Calculated properties

Si0.5Ge0.5(100), with OH on each dimer's Si and H on its Ge, on alternate sides of the row, etch step (*Ge)(*GeH)(*Si)Si(OH) + HF(g) + HF(g) → (*GeH)(*Si)SiF(OH) + *GeH + HF(g) (HF breaking the Si-Ge back bond, with a second HF as the proton's relay), at the Si that starts bonded to O at 1.66, Si at 2.36, Ge at 2.39 and Ge at 2.47 Å, whose 2.39 Å bond breaks, 1.22 nm² cell; transition-state theory on rev-vdW-DF2//r2SCAN+rVV10 (remark: r2SCAN+rVV10 missed its lab check on barriers; one random arrangement of the alloy); log10 of the rate constant of crossing the barrier in s⁻¹ (from the adsorbed state, 25 °C) -11.0; log10 of the rate constant of crossing the barrier in s⁻¹ (from the adsorbed state, 250 °C) -0.8; log10 of the rate constant of crossing the barrier in s⁻¹ (from the adsorbed state, 600 °C) 4.7
Si(100)-(2×1) surface with one NH$_{2}$ and one H per dimer (all NH$_{2}$ on the same side of the dimer row), etch step (*Si)2(*SiH)Si(NH2) + H2O(g) + H2O(g) → (*Si)2(*SiH)Si(OH) + H2O(g) + NH3(g) (H2O replacing NH2, with a second H2O as the proton's relay), A$_{cell}$ = 1.18 nm²; transition-state theory on HSE06-D3(BJ)//r2SCAN+rVV10 with a ωB97M-V cluster correction (remark: r2SCAN+rVV10 missed its lab check on barriers); log10 of the rate constant of crossing the barrier in s⁻¹ (from the adsorbed state, 25 °C) -6.0; log10 of the rate constant of crossing the barrier in s⁻¹ (from the adsorbed state, 250 °C) 0.9; log10 of the rate constant of crossing the barrier in s⁻¹ (from the adsorbed state, 600 °C) 4.5
hydroxylated α-cristobalite SiO$_{2}$(101) with 4.9 single silanols per nm², reaction O-SiH(NMe2)2* + H2O → O-SiH(NMe2)(OH)* + HNMe2 (co-reactant's ligand exchange; following O-H* + SiH(NMe2)3 → O-SiH(NMe2)2* + HNMe2; the grafted Si is bonded to one O of the surface), in-plane supercell area 1.63 nm²; transition-state theory on rev-vdW-DF2//r2SCAN+rVV10 (remark: r2SCAN+rVV10 missed its lab check on barriers; a higher saddle may lie on the way); log10 of the rate constant of crossing the barrier in s⁻¹ (from the adsorbed state, 300 °C) 4.7; log10 of the rate constant of crossing the barrier in s⁻¹ (from the adsorbed state, 400 °C) 5.7